DFT results

r²SCAN+rVV10 gives aluminum monoselenide (P6<sub>3</sub>/mmc) (at 600 K) a median free path ℓ of the phonons that carry heat of 45 nm, a κ-weighted median phonon speed of 2.4 km/s and a thermal-conductivity-weighted median phonon lifetime of 17 ps. r2SCAN predicts that CrB-type strontium monosilicide has a ħω_p,a of 2.1 eV, a plasma frequency along the b axis of 1.4 eV and a plasma frequency ω<sub>p</sub> along c of 3.0 eV. r2SCAN predicts that RbF·H<sub>2</sub>O (Pnma) has a Rb RMS displacement per axis at 0 K of 0.056 Å, an O RMS displacement per axis at 0 K of 0.092 Å, a H RMS displacement per axis at 0 K of 0.133 Å and a F RMS displacement per axis at 0 K of 0.079 Å. r²SCAN+rVV10 gives Bi<sub>4</sub>Te<sub>3</sub>Se<sub>3</sub> (R3m) an average Bi vibrational frequency ω<sub>av</sub> of 72 1/cm, an average Te vibrational frequency ω<sub>av</sub> of 98 1/cm and an average Se vibrational frequency ω<sub>av</sub> of 114 1/cm. r²SCAN+U+rVV10 predicts that NH<sub>4</sub>FeBr<sub>3</sub> (P1) (remark: without LO-TO splitting) has a highest phonon wavenumber at q = 0 (without LO–TO splitting) of 3444 1/cm. r2SCAN predicts that Y2PtSi3 (P6/mmm) has a mean on-site interatomic force constant (IFC) for Y of 103 N/m, a mean on-site interatomic force constant (IFC) for Pt of 184 N/m and a mean on-site interatomic force constant (IFC) for Si of 182 N/m. r²SCAN+rVV10 and r²SCAN gives Ga<sub>4</sub>Sb<sub>3</sub>As (I-42m) an elastic constant C<sub>11</sub> of 95.1 GPa, an elastic constant C<sub>12</sub> of 42.4 GPa, an elastic constant C<sub>13</sub> of 42.5 GPa, an elastic constant C<sub>33</sub> of 94.9 GPa, an elastic constant C<sub>44</sub> of 47.4 GPa and an elastic constant C<sub>66</sub> of 47.5 GPa. r²SCAN+U and HSE06 predicts that Rb<sub>3</sub>MnF<sub>7</sub> (rubidium manganese fluoride) (P4/mbm) has a clamped-ion dielectric permittivity ε(∞) of 2.21, an ε<sub>0</sub> − ε<sub>∞</sub> of 5.26, an optical refractive index of 1.49, a birefringence Δn of 0.014, a reflectance in the transparent region below the gap of 0.038 and an α<sub>e</sub> of 12.8 Å³ per formula unit.